Simulation summary

3R-WS2 (R3m), sheet, 2 layers | PBE+D3(BJ) | energy of cleavage: 0.57 J/m²
InSc₄N₅ (#12) | DFT-LDA | electron band mass: 0.40 m_0
BeGeAs2 (R3m), (11-20) surface, 3.8 Å film | DFT-LDA | CBM depth below vacuum: 4.66 eV
body-centered cubic K, substitutional Rb impurity, site fraction 1/32 | PBE+D3(BJ) | DOS within ~0.4 eV of EF: 0.788 states/eV per atom